Relaxed structures from a DFT study of interstitial S at the 1/2⟨110⟩ edge dislocation in Ag (Fm-3m)

They can include metastable forms and reference structures, such as a clean host or a free molecule. Learned potentials proposed many of the starting structures, and made any amorphous part.

The defect in the dipole's cell (Ag744S), relaxed in PBEsol with the first 494 atoms held:
745
Lattice="44.7243 0 0 0.0742 28.0606 2.4825 0 0 9.93" pbc="T T T"
Ag 2.851 1.278 0.74
Ag 17.828 1.309 0.727
Ag 5.831 1.37 0.713
Ag 8.823 1.406 0.7
Ag 11.834 1.407 0.698
Ag 14.84 1.382 0.706
Ag 21.371 8.113 0.733
Ag 38.652 0.923 0.821
Ag 41.619 1.02 0.801
Ag 44.594 1.149 0.772
Ag 2.205 8.219 0.763
Ag 18.615 8.267 0.823
Ag 4.942 8.344 0.886
Ag 15.89 8.344 0.969
Ag 7.666 8.354 1.034
Ag 10.408 8.318 1.119
Ag 13.159 8.323 1.093
Ag 7.291 3.689 1.427
Ag 10.323 3.689 1.405
Ag 13.361 3.683 1.412
Ag 16.388 3.652 1.448
Ag 1.283 3.509 1.516
Ag 19.396 3.549 1.497
Ag 4.277 3.631 1.471
Ag 28.517 10.221 1.529
Ag 31.339 10.193 1.513
Ag 34.165 10.188 1.512
Ag 36.99 10.206 1.524
Ag 39.812 10.262 1.542
Ag 37.128 3.201 1.586
Ag 40.073 3.27 1.574
Ag 43.03 3.377 1.551
Ag 25.702 10.288 1.553
Ag 22.903 10.407 1.585
Ag 42.62 10.367 1.566
Ag 0.684 10.513 1.605
Ag 20.121 10.562 1.635
Ag 39.712 17.345 1.584
Ag 3.462 10.659 1.667
Ag 6.243 10.733 1.748
Ag 17.342 10.686 1.708
Ag 42.49 17.479 1.653
Ag 0.55 17.631 1.697
Ag 3.353 17.748 1.724
Ag 6.171 17.817 1.743
Ag 14.646 17.824 1.748
Ag 17.464 17.769 1.726
Ag 9.02 10.729 1.817
Ag 11.79 10.718 1.832
Ag 14.562 10.723 1.789
Ag 8.997 17.844 1.758
Ag 11.822 17.844 1.761
Ag 8.808 5.973 2.09
Ag 11.844 5.965 2.076
Ag 14.892 5.957 2.115
Ag 17.975 5.896 2.209
Ag 5.738 5.956 2.161
Ag 41.464 5.625 2.344
Ag 23.972 5.651 2.331
Ag 44.409 5.737 2.311
Ag 21.005 5.773 2.288
Ag 2.676 5.865 2.253
Ag 32.726 5.492 2.366
Ag 35.631 5.503 2.367
Ag 38.542 5.545 2.361
Ag 35.565 12.558 2.35
Ag 38.371 12.588 2.378
Ag 41.173 12.672 2.41
Ag 43.964 12.809 2.443
Ag 7.437 27.154 2.445
Ag 10.408 27.176 2.444
Ag 13.383 27.163 2.445
Ag 21.567 12.853 2.458
Ag 2.026 12.96 2.481
Ag 18.78 12.996 2.5
Ag 4.818 13.067 2.527
Ag 40.976 19.775 2.482
Ag 40.269 26.726 2.541
Ag 43.249 26.849 2.509
Ag 1.503 26.981 2.479
Ag 4.472 27.089 2.455
Ag 16.354 27.112 2.452
Ag 7.614 13.105 2.576
Ag 10.404 13.104 2.605
Ag 13.193 13.098 2.594
Ag 15.985 13.076 2.55
Ag 43.745 19.926 2.555
Ag 1.839 20.052 2.575
Ag 4.688 20.14 2.578
Ag 7.549 20.188 2.581
Ag 10.413 20.203 2.584
Ag 13.275 20.193 2.583
Ag 16.134 20.155 2.579
Ag 1.36 1.215 3.238
Ag 4.34 1.331 3.207
Ag 7.325 1.394 3.187
Ag 10.328 1.41 3.181
Ag 13.339 1.399 3.183
Ag 16.335 1.353 3.197
Ag 31.307 7.837 3.17
Ag 34.17 7.833 3.171
Ag 25.595 7.933 3.179
Ag 28.447 7.867 3.174
Ag 37.033 7.854 3.174
Ag 39.893 7.911 3.177
Ag 22.768 8.042 3.195
Ag 42.737 8.008 3.181
Ag 0.821 8.142 3.21
Ag 39.749 14.986 3.238
Ag 40.134 0.966 3.295
Ag 43.105 1.082 3.269
Ag 19.987 8.192 3.252
Ag 3.578 8.291 3.299
Ag 42.539 15.107 3.282
Ag 0.601 15.26 3.319
Ag 17.251 8.322 3.375
Ag 6.304 8.363 3.445
Ag 3.395 15.386 3.351
Ag 17.415 15.407 3.36
Ag 6.198 15.457 3.383
Ag 9.004 15.478 3.409
Ag 11.808 15.476 3.415
Ag 14.612 15.46 3.395
Ag 0.195 22.325 3.434
Ag 3.134 22.431 3.405
Ag 6.052 22.502 3.391
Ag 8.961 22.537 3.387
Ag 11.866 22.54 3.388
Ag 14.774 22.515 3.392
Ag 14.527 8.338 3.522
Ag 41.941 22.197 3.485
Ag 9.034 8.334 3.572
Ag 11.785 8.315 3.603
Ag 5.781 3.67 3.93
Ag 8.806 3.692 3.894
Ag 11.843 3.686 3.887
Ag 14.876 3.675 3.91
Ag 41.549 3.32 4.047
Ag 44.516 3.442 4.017
Ag 20.892 3.481 4.002
Ag 2.778 3.575 3.977
Ag 17.894 3.609 3.955
Ag 27.108 10.249 4.022
Ag 29.928 10.204 4.002
Ag 32.752 10.188 3.993
Ag 35.578 10.193 3.999
Ag 38.402 10.228 4.015
Ag 24.3 10.341 4.05
Ag 41.218 10.309 4.035
Ag 38.599 3.23 4.064
Ag 44.016 10.436 4.065
Ag 21.511 10.482 4.09
Ag 2.073 10.59 4.115
Ag 41.101 17.405 4.104
Ag 18.733 10.634 4.151
Ag 4.852 10.708 4.189
Ag 15.952 10.715 4.233
Ag 43.88 17.557 4.16
Ag 1.949 17.695 4.195
Ag 4.76 17.789 4.216
Ag 7.584 17.835 4.234
Ag 10.41 17.846 4.244
Ag 13.234 17.837 4.239
Ag 16.056 17.802 4.22
Ag 43.327 24.556 4.23
Ag 1.575 24.684 4.197
Ag 4.529 24.784 4.176
Ag 7.472 24.844 4.168
Ag 16.298 24.805 4.175
Ag 10.412 24.866 4.168
Ag 13.353 24.854 4.169
Ag 7.633 10.738 4.27
Ag 10.406 10.721 4.314
Ag 13.175 10.72 4.3
Ag 40.337 24.427 4.273
Ag 16.433 5.937 4.64
Ag 7.278 5.972 4.6
Ag 10.327 5.968 4.559
Ag 13.363 5.963 4.571
Ag 19.499 5.839 4.736
Ag 4.199 5.92 4.693
Ag 34.178 5.494 4.849
Ag 37.086 5.52 4.848
Ag 25.441 5.602 4.827
Ag 40.001 5.581 4.837
Ag 22.495 5.708 4.795
Ag 42.932 5.678 4.812
Ag 1.173 5.801 4.769
Ag 36.968 12.568 4.845
Ag 39.773 12.623 4.877
Ag 42.57 12.736 4.909
Ag 0.633 12.886 4.944
Ag 2.988 27.04 4.948
Ag 5.954 27.127 4.931
Ag 14.869 27.143 4.93
Ag 17.839 27.069 4.942
Ag 8.922 27.17 4.926
Ag 11.896 27.174 4.927
Ag 20.174 12.93 4.96
Ag 3.421 13.022 4.986
Ag 17.383 13.045 5.007
Ag 6.216 13.094 5.035
Ag 42.354 19.851 5.01
Ag 41.759 26.784 5.008
Ag 44.739 26.916 4.976
Ag 9.01 13.107 5.078
Ag 11.798 13.101 5.087
Ag 14.588 13.092 5.058
Ag 0.425 19.994 5.052
Ag 3.261 20.101 5.06
Ag 6.118 20.168 5.062
Ag 8.981 20.199 5.065
Ag 11.844 20.201 5.067
Ag 14.705 20.178 5.064
Ag 44.594 1.149 5.736
Ag 2.851 1.278 5.705
Ag 17.828 1.309 5.692
Ag 5.831 1.37 5.678
Ag 8.823 1.406 5.665
Ag 11.834 1.407 5.663
Ag 14.84 1.382 5.671
Ag 29.877 7.848 5.654
Ag 32.739 7.832 5.652
Ag 35.602 7.84 5.655
Ag 27.019 7.895 5.659
Ag 38.464 7.878 5.658
Ag 24.177 7.982 5.667
Ag 41.318 7.954 5.66
Ag 21.371 8.113 5.698
Ag 44.147 8.07 5.673
Ag 2.206 8.219 5.728
Ag 38.352 14.95 5.695
Ag 41.145 15.039 5.744
Ag 38.651 0.923 5.786
Ag 41.619 1.02 5.766
Ag 18.615 8.267 5.788
Ag 43.932 15.184 5.784
Ag 1.997 15.329 5.818
Ag 4.796 15.429 5.849
Ag 18.814 15.36 5.824
Ag 4.942 8.344 5.851
Ag 15.89 8.344 5.934
Ag 16.013 15.44 5.86
Ag 7.601 15.472 5.88
Ag 10.407 15.479 5.898
Ag 13.21 15.471 5.89
Ag 43.437 22.262 5.939
Ag 1.668 22.382 5.9
Ag 4.594 22.471 5.879
Ag 7.507 22.523 5.871
Ag 10.414 22.542 5.87
Ag 13.32 22.531 5.872
Ag 16.231 22.489 5.879
Ag 7.666 8.354 5.999
Ag 40.428 22.137 6.005
Ag 10.408 8.318 6.084
Ag 13.159 8.323 6.058
Ag 4.277 3.631 6.436
Ag 7.291 3.689 6.392
Ag 10.324 3.689 6.37
Ag 13.361 3.683 6.378
Ag 16.388 3.652 6.413
Ag 40.073 3.27 6.54
Ag 43.03 3.377 6.516
Ag 1.283 3.509 6.481
Ag 19.396 3.549 6.462
Ag 28.517 10.221 6.494
Ag 31.34 10.193 6.478
Ag 34.165 10.188 6.477
Ag 36.99 10.206 6.489
Ag 25.702 10.289 6.518
Ag 39.812 10.262 6.507
Ag 42.62 10.367 6.531
Ag 39.712 17.345 6.549
Ag 37.128 3.201 6.55
Ag 22.903 10.407 6.55
Ag 0.684 10.512 6.57
Ag 20.121 10.562 6.6
Ag 3.462 10.659 6.632
Ag 42.49 17.479 6.618
Ag 8.942 24.859 6.65
Ag 6.243 10.733 6.713
Ag 17.343 10.687 6.673
Ag 0.55 17.631 6.662
Ag 3.353 17.748 6.689
Ag 6.171 17.817 6.708
Ag 8.997 17.844 6.723
Ag 11.822 17.844 6.725
Ag 14.646 17.824 6.713
Ag 17.464 17.769 6.691
Ag 41.834 24.489 6.733
Ag 0.092 24.622 6.695
Ag 3.054 24.738 6.667
Ag 6.001 24.819 6.653
Ag 14.825 24.834 6.654
Ag 11.883 24.864 6.651
Ag 9.02 10.73 6.781
Ag 11.79 10.718 6.797
Ag 14.563 10.723 6.754
Ag 11.843 5.965 7.041
Ag 5.738 5.956 7.126
Ag 8.807 5.973 7.055
Ag 14.893 5.957 7.08
Ag 2.676 5.865 7.218
Ag 17.974 5.896 7.174
Ag 32.726 5.492 7.331
Ag 35.631 5.503 7.332
Ag 38.542 5.546 7.326
Ag 41.464 5.625 7.309
Ag 23.972 5.651 7.296
Ag 44.409 5.737 7.276
Ag 21.005 5.773 7.252
Ag 35.565 12.558 7.314
Ag 38.371 12.589 7.343
Ag 41.173 12.673 7.375
Ag 43.964 12.809 7.408
Ag 21.567 12.853 7.423
Ag 2.026 12.96 7.446
Ag 40.976 19.775 7.447
Ag 1.503 26.981 7.444
Ag 4.472 27.089 7.42
Ag 16.354 27.112 7.416
Ag 7.437 27.154 7.41
Ag 10.408 27.176 7.409
Ag 13.383 27.163 7.411
Ag 18.78 12.996 7.465
Ag 4.818 13.067 7.492
Ag 7.614 13.105 7.541
Ag 15.985 13.076 7.515
Ag 43.745 19.926 7.52
Ag 1.839 20.052 7.54
Ag 4.688 20.14 7.543
Ag 7.549 20.188 7.546
Ag 10.413 20.203 7.549
Ag 13.275 20.193 7.548
Ag 16.134 20.155 7.544
Ag 40.269 26.726 7.506
Ag 43.249 26.849 7.474
Ag 10.404 13.104 7.57
Ag 13.192 13.098 7.559
Ag 10.327 1.41 8.146
Ag 13.339 1.398 8.148
Ag 31.307 7.837 8.135
Ag 34.17 7.833 8.136
Ag 25.595 7.933 8.144
Ag 28.447 7.867 8.139
Ag 37.033 7.854 8.139
Ag 39.893 7.911 8.141
Ag 42.737 8.008 8.146
Ag 43.105 1.082 8.234
Ag 1.36 1.215 8.203
Ag 4.34 1.331 8.172
Ag 7.325 1.394 8.152
Ag 16.335 1.353 8.162
Ag 22.768 8.043 8.16
Ag 0.821 8.142 8.175
Ag 19.987 8.192 8.217
Ag 39.749 14.986 8.203
Ag 42.539 15.107 8.247
Ag 40.134 0.966 8.26
Ag 3.578 8.291 8.264
Ag 17.251 8.322 8.34
Ag 0.601 15.26 8.284
Ag 3.395 15.386 8.316
Ag 17.414 15.407 8.325
Ag 6.198 15.457 8.348
Ag 6.304 8.363 8.41
Ag 9.004 15.478 8.374
Ag 11.808 15.476 8.38
Ag 14.612 15.46 8.36
Ag 41.941 22.198 8.45
Ag 0.196 22.325 8.399
Ag 3.134 22.43 8.37
Ag 6.052 22.502 8.356
Ag 8.961 22.537 8.352
Ag 11.866 22.54 8.353
Ag 14.774 22.515 8.357
Ag 9.034 8.333 8.537
Ag 14.527 8.338 8.487
Ag 11.785 8.315 8.568
Ag 2.778 3.575 8.942
Ag 17.894 3.609 8.92
Ag 5.782 3.67 8.895
Ag 8.805 3.692 8.86
Ag 11.843 3.686 8.852
Ag 14.877 3.675 8.874
Ag 38.599 3.23 9.029
Ag 41.55 3.319 9.012
Ag 44.516 3.442 8.982
Ag 20.893 3.481 8.967
Ag 27.108 10.249 8.987
Ag 29.928 10.204 8.967
Ag 32.752 10.188 8.958
Ag 35.578 10.193 8.964
Ag 38.402 10.228 8.98
Ag 24.3 10.341 9.015
Ag 41.218 10.309 9
Ag 44.016 10.436 9.03
Ag 21.51 10.483 9.055
Ag 2.073 10.59 9.08
Ag 18.732 10.634 9.116
Ag 41.101 17.405 9.068
Ag 43.88 17.557 9.124
Ag 4.529 24.783 9.141
Ag 7.472 24.844 9.133
Ag 16.298 24.805 9.14
Ag 10.413 24.866 9.133
Ag 13.353 24.854 9.134
Ag 4.852 10.708 9.154
Ag 7.633 10.737 9.235
Ag 15.952 10.715 9.198
Ag 1.949 17.695 9.159
Ag 4.761 17.789 9.18
Ag 7.584 17.835 9.198
Ag 10.41 17.847 9.208
Ag 13.234 17.837 9.203
Ag 16.056 17.802 9.184
Ag 40.337 24.427 9.238
Ag 43.327 24.556 9.195
Ag 1.575 24.684 9.162
Ag 10.405 10.721 9.279
Ag 13.175 10.721 9.265
Ag 10.328 5.968 9.524
Ag 13.363 5.963 9.535
Ag 16.434 5.937 9.606
Ag 7.278 5.973 9.566
Ag 1.173 5.801 9.734
Ag 19.5 5.839 9.701
Ag 4.199 5.92 9.658
Ag 34.178 5.494 9.814
Ag 37.086 5.52 9.813
Ag 25.441 5.602 9.792
Ag 40.001 5.581 9.802
Ag 22.495 5.708 9.76
Ag 42.932 5.678 9.777
Ag 36.968 12.568 9.81
Ag 39.773 12.623 9.842
Ag 42.57 12.736 9.874
Ag 0.633 12.886 9.909
Ag 20.174 12.93 9.925
Ag 44.739 26.916 9.94
Ag 2.988 27.04 9.912
Ag 5.954 27.127 9.895
Ag 14.869 27.143 9.894
Ag 17.839 27.069 9.906
Ag 8.921 27.17 9.89
Ag 11.896 27.174 9.892
Ag 3.421 13.022 9.951
Ag 17.383 13.045 9.972
Ag 6.216 13.094 10
Ag 9.01 13.106 10.043
Ag 14.588 13.092 10.023
Ag 42.354 19.851 9.974
Ag 0.425 19.994 10.016
Ag 3.261 20.101 10.024
Ag 6.118 20.168 10.026
Ag 8.981 20.199 10.029
Ag 11.844 20.201 10.031
Ag 14.705 20.178 10.028
Ag 41.759 26.784 9.972
Ag 11.798 13.101 10.052
Ag 29.877 7.848 10.619
Ag 32.739 7.832 10.617
Ag 35.602 7.84 10.62
Ag 27.019 7.895 10.624
Ag 38.464 7.878 10.623
Ag 24.177 7.982 10.632
Ag 41.318 7.954 10.625
Ag 44.147 8.07 10.638
Ag 38.352 14.95 10.66
Ag 41.145 15.039 10.708
Ag 43.932 15.184 10.748
Ag 1.997 15.329 10.782
Ag 4.796 15.429 10.813
Ag 16.014 15.439 10.824
Ag 18.814 15.36 10.788
Ag 7.601 15.472 10.844
Ag 4.595 22.471 10.843
Ag 7.507 22.523 10.835
Ag 10.414 22.542 10.834
Ag 13.32 22.531 10.836
Ag 16.231 22.489 10.843
Ag 10.406 15.479 10.862
Ag 13.21 15.471 10.854
Ag 43.437 22.262 10.903
Ag 1.668 22.382 10.864
Ag 40.428 22.137 10.969
Ag 3.054 24.739 11.631
Ag 6.002 24.819 11.617
Ag 14.825 24.834 11.618
Ag 8.943 24.859 11.614
Ag 11.883 24.864 11.615
Ag 41.834 24.489 11.697
Ag 0.092 24.622 11.659
Ag 26.776 0.943 0.78
Ag 29.736 0.871 0.795
Ag 32.717 0.866 0.81
Ag 35.691 0.882 0.825
Ag 23.798 1.064 0.765
Ag 20.81 1.198 0.751
Ag 22.388 3.418 1.53
Ag 28.621 17.298 1.546
Ag 28.307 3.214 1.567
Ag 31.244 3.175 1.573
Ag 34.185 3.175 1.58
Ag 25.359 3.298 1.552
Ag 25.837 17.379 1.596
Ag 23.058 17.519 1.649
Ag 20.268 17.657 1.687
Ag 32.795 19.702 2.232
Ag 32.76 12.547 2.345
Ag 30.063 19.672 2.291
Ag 35.536 19.665 2.271
Ag 29.819 5.511 2.361
Ag 26.907 5.562 2.352
Ag 27.152 12.608 2.392
Ag 29.955 12.561 2.361
Ag 24.356 12.71 2.424
Ag 27.318 19.698 2.37
Ag 38.254 19.669 2.372
Ag 24.56 19.813 2.475
Ag 21.77 19.953 2.516
Ag 18.961 20.07 2.549
Ag 28.274 26.632 2.508
Ag 31.307 26.638 2.542
Ag 25.279 26.772 2.481
Ag 22.287 26.908 2.475
Ag 19.316 27.027 2.466
S 28.411 22.555 2.611
Ag 34.321 26.637 2.568
Ag 37.304 26.66 2.57
Ag 22.301 1.137 3.244
Ag 19.314 1.261 3.223
Ag 28.582 14.938 3.211
Ag 31.375 14.916 3.171
Ag 34.168 14.909 3.166
Ag 36.959 14.924 3.192
Ag 28.259 0.903 3.271
Ag 31.227 0.868 3.286
Ag 34.212 0.88 3.307
Ag 37.177 0.902 3.31
Ag 25.29 0.999 3.256
Ag 25.79 15.02 3.251
Ag 23 15.147 3.287
Ag 20.213 15.295 3.323
Ag 26.148 22.062 3.412
Ag 23.383 22.243 3.358
Ag 20.536 22.36 3.379
Ag 17.662 22.453 3.39
Ag 38.923 22.089 3.572
Ag 32.976 22.055 3.737
Ag 35.907 22.051 3.676
Ag 26.835 3.249 4.045
Ag 23.878 3.353 4.025
Ag 27.229 17.337 4.05
Ag 30.013 17.28 3.99
Ag 32.792 17.272 3.956
Ag 35.558 17.276 3.976
Ag 38.328 17.304 4.034
Ag 30.211 21.923 4.023
Ag 29.775 3.189 4.055
Ag 32.713 3.171 4.061
Ag 35.66 3.19 4.068
Ag 24.447 17.443 4.111
Ag 21.664 17.593 4.15
Ag 18.867 17.716 4.187
Ag 25.125 24.513 4.201
Ag 22.162 24.624 4.194
Ag 19.224 24.727 4.182
Ag 37.366 24.362 4.327
Ag 28.25 24.379 4.355
Ag 31.39 24.381 4.352
Ag 34.382 24.362 4.358
Ag 34.19 19.667 4.725
Ag 28.364 5.531 4.84
Ag 31.272 5.499 4.846
Ag 34.164 12.543 4.827
Ag 31.357 12.552 4.832
Ag 28.686 19.647 4.812
Ag 31.466 19.615 4.763
Ag 36.906 19.656 4.8
Ag 28.553 12.579 4.858
Ag 25.753 12.653 4.889
Ag 22.96 12.777 4.922
Ag 25.952 19.738 4.941
Ag 39.618 19.708 4.913
Ag 23.169 19.888 4.976
Ag 20.371 20.017 5.017
Ag 17.547 20.114 5.045
Ag 29.802 26.635 5.008
Ag 26.778 26.706 4.972
Ag 32.833 26.654 5.046
Ag 38.792 26.689 5.041
Ag 23.769 26.852 4.966
Ag 20.797 26.975 4.957
Ag 35.821 26.652 5.059
Ag 32.773 14.905 5.649
Ag 26.779 0.931 5.745
Ag 23.799 1.062 5.732
Ag 20.809 1.198 5.717
Ag 29.98 14.922 5.671
Ag 35.561 14.914 5.657
Ag 27.186 14.973 5.71
Ag 29.738 0.865 5.757
Ag 32.715 0.863 5.779
Ag 35.696 0.885 5.793
Ag 24.393 15.073 5.752
Ag 21.606 15.224 5.787
Ag 24.83 22.174 5.813
Ag 21.968 22.303 5.855
Ag 19.101 22.411 5.868
Ag 37.404 22.063 6.112
Ag 34.407 22.048 6.208
Ag 28.29 22.068 6.198
Ag 34.171 17.278 6.444
Ag 31.49 22.04 6.357
Ag 28.306 3.206 6.532
Ag 31.242 3.172 6.538
Ag 34.184 3.174 6.546
Ag 25.362 3.294 6.516
Ag 22.388 3.418 6.496
Ag 28.624 17.292 6.508
Ag 31.403 17.276 6.458
Ag 36.939 17.283 6.486
Ag 25.836 17.367 6.569
Ag 23.055 17.517 6.611
Ag 20.267 17.658 6.652
Ag 26.654 24.395 6.658
Ag 23.649 24.556 6.681
Ag 20.693 24.677 6.67
Ag 17.759 24.772 6.663
Ag 29.834 24.324 6.781
Ag 32.89 24.369 6.844
Ag 35.872 24.354 6.83
Ag 38.854 24.386 6.784
Ag 30.057 19.693 7.225
Ag 32.822 19.666 7.217
Ag 35.547 19.661 7.237
Ag 29.818 5.509 7.325
Ag 26.907 5.561 7.316
Ag 32.762 12.541 7.311
Ag 29.957 12.558 7.325
Ag 38.259 19.667 7.338
Ag 27.153 12.606 7.354
Ag 24.355 12.704 7.388
Ag 27.328 19.673 7.356
Ag 24.552 19.805 7.425
Ag 28.282 26.64 7.443
Ag 25.279 26.764 7.447
Ag 22.285 26.909 7.444
Ag 19.314 27.028 7.432
Ag 21.772 19.955 7.483
Ag 18.962 20.071 7.514
Ag 31.31 26.63 7.501
Ag 34.329 26.648 7.54
Ag 37.306 26.661 7.537
Ag 31.381 14.904 8.138
Ag 34.166 14.912 8.133
Ag 26.232 22.089 8.139
Ag 28.257 0.893 8.24
Ag 31.221 0.859 8.246
Ag 25.292 0.996 8.217
Ag 22.305 1.13 8.207
Ag 19.317 1.259 8.187
Ag 28.585 14.926 8.173
Ag 36.957 14.925 8.158
Ag 25.787 15.001 8.215
Ag 34.203 0.867 8.268
Ag 37.175 0.901 8.276
Ag 22.999 15.145 8.251
Ag 20.211 15.295 8.288
Ag 23.4 22.234 8.319
Ag 20.538 22.359 8.345
Ag 17.661 22.453 8.355
Ag 38.921 22.089 8.538
Ag 35.889 22.052 8.645
Ag 32.905 22.049 8.747
Ag 29.864 22.05 8.701
Ag 30.026 17.265 8.943
Ag 32.789 17.286 8.929
Ag 35.555 17.279 8.945
Ag 26.836 3.249 9.008
Ag 29.774 3.186 9.019
Ag 32.713 3.17 9.023
Ag 35.656 3.186 9.031
Ag 23.877 3.353 8.989
Ag 27.228 17.298 9.013
Ag 38.327 17.303 8.999
Ag 24.444 17.435 9.07
Ag 21.663 17.591 9.115
Ag 28.2 24.352 9.122
Ag 19.228 24.725 9.148
Ag 18.866 17.716 9.153
Ag 25.159 24.468 9.15
Ag 22.171 24.616 9.155
Ag 31.345 24.342 9.273
Ag 34.373 24.356 9.325
Ag 37.363 24.359 9.292
Ag 31.432 19.702 9.684
Ag 34.181 19.671 9.696
Ag 28.364 5.532 9.804
Ag 31.271 5.498 9.81
Ag 34.164 12.548 9.793
Ag 28.554 12.577 9.824
Ag 31.358 12.551 9.801
Ag 28.723 19.578 9.763
Ag 36.902 19.657 9.764
Ag 25.753 12.649 9.856
Ag 22.961 12.777 9.888
Ag 25.939 19.719 9.854
Ag 39.617 19.708 9.88
Ag 23.17 19.882 9.947
Ag 29.777 26.625 9.944
Ag 26.786 26.689 9.931
Ag 23.784 26.833 9.924
Ag 20.8 26.97 9.92
Ag 20.369 20.015 9.98
Ag 17.546 20.114 10.01
Ag 32.811 26.63 10.004
Ag 35.818 26.647 10.023
Ag 38.791 26.688 10.007
Ag 27.598 21.959 10.374
Ag 29.98 14.926 10.638
Ag 32.77 14.917 10.615
Ag 35.559 14.918 10.624
Ag 27.187 14.966 10.681
Ag 24.395 15.075 10.717
Ag 21.608 15.224 10.753
Ag 24.826 22.159 10.776
Ag 21.972 22.3 10.815
Ag 19.102 22.41 10.832
Ag 37.405 22.064 11.074
Ag 31.401 22.052 11.2
Ag 34.401 22.053 11.16
Ag 31.399 17.299 11.411
Ag 34.166 17.291 11.413
Ag 36.938 17.284 11.451
Ag 26.611 24.416 11.624
Ag 23.653 24.551 11.638
Ag 20.699 24.675 11.634
Ag 17.761 24.772 11.626
Ag 29.854 24.406 11.662
Ag 38.853 24.386 11.749
Ag 32.853 24.349 11.798
Ag 35.865 24.352 11.793
